amorphous mixed oxide of indium, gallium and zinc in the atomic proportions 1:3:2, O atom (bonded to 1 In and 2 Ga at 1.84 to 2.17 Å), no defects, quench #7
functional: HSE06 on r²SCAN geometries
remark: such values missed their lab check; a learned potential made the glass
quadrupole coupling C_Q of ¹⁷O: 5.52 MHz